Calculated properties

| crystal | system | theory | remark | C_Q(¹⁷O) [MHz] | electric-field-gradient (EFG) asymmetry η |
|---|---|---|---|---|---|
| InGaZnO4 (amorphous, quench rate = 3 K/ps) | O atom (bonded to 2 In and 1 Zn; 3.58 Å from the defect) at an O vacancy holding two H (charge 0; as two H on metals; the missing O was bonded to 2 In and 1 Zn; nearest metals In at 2.0 Å, In at 2.1 Å, Zn at 2.2 Å, Ga at 2.9 Å and Zn at 3.3 Å) | r2SCAN | such values missed their lab check; a learned potential made the glass; the sign means little, as η is near 1 | 4.75 | 0.96 |